First-principles data

- R-3 ZnPdF6 (01-12)/R-3m Sr3P2O8 (01-12) heterostructure, coincidence cell 2: r²SCAN+rVV10 with HSE06 band edges barrier height for holes going from ZnPdF6 to Sr3P2O8 -1.90 eV, barrier height for electrons going from Sr3P2O8 to ZnPdF6 -5.53 eV